Compound & System & Functional & Remark & NQCC C_Q for ¹⁷O [MHz] \\
\hline
low-density amorphous InGaZnO4 (5.53 g/cm³) & O atom (bonded to 2 In and 1 Zn; 3.63 Å from the defect) at an O vacancy (charge +2; the missing O was bonded to 2 Ga and 3 Zn; nearest metals Zn at 2.1 Å, Ga at 2.2 Å, Zn at 2.4 Å, Zn at 2.4 Å and Ga at 2.8 Å) & HSE06 on r²SCAN geometries & such values missed their lab check; a learned potential made the glass; includes a lasting rearrangement of the glass & 5.13 \\